Computed values

We ran r²SCAN+rVV10 on the Tl2Cu2SnTe4(1 0 0) surface [Fmm2] (remark: perhaps lowered by a distortion) and found that its surface energy σ is 0.3 J/m2.

When SrHg2In2 [I4/mmm] is calculated with phonons alone in r²SCAN, at 300 K, the electron mean free path λ at 300 K (r2SCAN) is 7.3 nm.

We ran r²SCAN on SrYScTe4 [P2/m] and found that its incompressibility is 34 GPa.

We ran strained cells' stresses (r²SCAN+rVV10) on WTe2 [R3m] and found that its longitudinal elastic modulus (AMSET input) is 78 GPa.

We ran r²SCAN on Mn3Co4Ge6 [Cmm2] and found that its maximum atomic magnetic moment μ_max is 4.00 μ_B, its μ_0M_s is 0.70 T, its absolute spin polarisation at the Fermi level is 16 % and its min(E_non-FM) − EFM is 8 meV per magnetic atom.

When ordered Ga0.5Al0.5Sb [I-42d] is calculated with r²SCAN+rVV10, the ΔHf is -0.2 eV atom⁻¹.

We ran a search for other structures (r²SCAN+rVV10, from learned potentials' guesses) on ordered HgSe0.75S0.25 [P-4m2] and found that its relative energy of the lowest competing CSP structure (this crystal = 0) is -27 meV atom⁻¹.

When Fe3Al [Fm-3m] is calculated with a learned potential, harmonic, on a structure that the potential relaxed and DFT didn't, the wavenumber of the lowest-lying q = 0 optical phonon computed with an ML potential (negative for an unstable mode) is 204 cm⁻¹, the ω_max(Γ) (MLIP, no LO-TO splitting) is 355 cm⁻¹, the lowest vibrational wavenumber among modes that double the unit cell (machine-learned force field, negative when imaginary) is 102 cm⁻¹, the frequency of the most unstable phonon mode with a machine-learned interatomic potential (negative, or 0 if all modes are stable) is 0 cm⁻¹, the upper limit of the phonon spectrum predicted by an ML potential is 369 cm⁻¹ and the average phonon frequency from a machine-learning interatomic potential is 229 cm⁻¹.

We ran r²SCAN on Co2VGe [Fm-3m] and found that its magnetization M is 0.8 Bohr magnetons per atom.

We ran r²SCAN on LaCoGe2 [Cmcm] and found that its upshift of the highest-wavenumber Raman line at 1% compressive linear strain is 13.6 cm⁻¹.

When RbV(HPO3)2 [Cmc21] is calculated with r²SCAN+U, the modulus of rigidity is 28 GPa and the modulus of elasticity is 70 GPa.

We ran ensemble Monte Carlo (on r²SCAN's valleys corrected by HSE06, with an input set by hand) on Sc3GaO6 [R-3] (bands: hse06, direction: fastest, kelvin: 300, field: 300, length: 50, deformation: 0.5) (remark: with an input chosen by hand, with couplings borrowed from higher states) and found that its drift velocity of electrons in an electric field of 300 kV/cm is 0.24 10⁷ cm/s, its ensemble-averaged electron energy at a field strength of 300 kV/cm is 0.052 eV, its electron v_avg from x = 0 to 50 nm under an applied field of 300 kV/cm is 0.237 10⁷ cm/s and its electron drift mobility in the field direction from Monte Carlo simulation is 13 cm2/V·s.

We ran r²SCAN on the (113) surface of La2CoSn4 [Amm2] and found that its surface energy σ is 0.8 J/m2.

When the (010) surface of AgCdAlTe3 [Cc] is calculated with r²SCAN, the E_vac − E_VBM is 5.0 eV.

When LaAgTe2 [P3m1] is calculated with r²SCAN, the incompressibility is 42 GPa.

We ran perturbation theory (r²SCAN) on Sn2SeS [P21/c] (temperature: 600, bands: hse06, carriers: holes, doping: 19) and found that its ε∞ (AMSET input) is 13.7.

When LiCo6Ge6 [P6/mmm] is calculated with r²SCAN, the maximum atomic magnetic moment μ_max is 0.93 μ_B, the μ_0M_s is 0.09 T, the absolute spin polarisation at the Fermi level is 10 % and the min(E_non-FM) − EFM is -8 meV per magnetic atom.

When Fe3Pt4Ga [Pmmm] is calculated with r²SCAN, the volume is 14 Å^3/atom.

We ran AMSET without the carriers' screening of phonons (r²SCAN's bands fitted to HSE06's, with spin-orbit coupling) on Li2HgSiSe4 [I-42m] and found that its Seebeck coefficient calculated with AMSET at 900 K and an electron concentration of 10¹⁹ cm⁻³ is -264 μV K⁻¹, its polar optical phonon scattering rate of electrons in the pure crystal at 900 K is 266.3 per ps and its relative contribution of polar optical phonons to electron scattering in the pure crystal at 900 K is 95 %.

We ran Boltzmann equation in r²SCAN, with V's mass set to 10 on Ga4V2O9 [C2/m] (temperature: 300, mass of: V, mass: 10.0) and found that its r²SCAN BTE mode-averaged phonon linewidth normalized by frequency at 300 K with mass substitution on one element is 1.24 %, its coherence fraction κC/(κP + κC) at 300 K from r2SCAN BTE calculations with one element's mass modified is 4.33 %, its r2SCAN BTE 4ph share of heat-carrying phonon scattering at T = 300 K with mass substitution on one element is 4.5 % and its phonon mean free path at 50% cumulative lattice thermal conductivity at 300 K (BTE, r2SCAN, one element's mass changed) is 108.8 nm.

When Ti2NbSn [P42/mmc] is calculated with r²SCAN (remark: the magnetic order is undecided), the maximum atomic magnetic moment μ_max is 0.61 μ_B, the μ_0M_s is 0.28 T, the absolute spin polarisation at the Fermi level is 21 % and the min(E_non-FM) − EFM is 0.0 meV per magnetic atom.

When the CuPt-ordered In0.5Ga0.5P(01-15) surface [R3m] is calculated with r²SCAN (remark: may be polar), the surface energy σ is 1.0 J/m2.

We ran PBEsol on YPd2Si2 [I4/mmm] and found that its incompressibility is 145 GPa.

We ran r²SCAN+rVV10 on the Sc2Mg3(0 0 1) surface [I4/mmm] and found that its surface energy σ is 0.9 J/m2.